Simulation summary

Crystal & Theory & hop reaction energy (E$_{FS}$ − E$_{IS}$) [eV] & E$_m$ [eV] \\
\hline
Si migration along Si⁴⁺–O–Si⁴⁺ in a-SiO$_2$ (model G, crossing 20, ∠Si–O–Si = 129°) & PET-MAD (a learned potential) & -0.132 & 0.655 \\